DFT-r2SCAN predicts that interstitial Re (Re(i)) diffusion in rhodium silicide (RhSi) [Pnma] (c > a > b) has a Bader charge of Re (in the lowest state) of -0.42 e, a magnetic moment of Re (in the lowest state) of 0 μB, a relaxation volume (in the lowest state) of 21.4 Å³, a shortest Re-Si distance (in the lowest state) of 2.42 Å and a shortest Re-Rh distance (in the lowest state) of 2.63 Å.
DFT-r2SCAN gives Re migration by the vacancy mechanism in Mo2C [Pbcn] (on Mo's site, paired with a vacancy of Mo, axes a < c < b) a Bader charge of Re (at the transition state) of 0.50 e, a magnetic moment of Re (at the transition state) of 0.31 μB, a relaxation volume (at the transition state) of -2.4 Å³, a shortest Re-C distance (at the transition state) of 2.03 Å and a shortest Re-Mo distance (at the transition state) of 2.51 Å.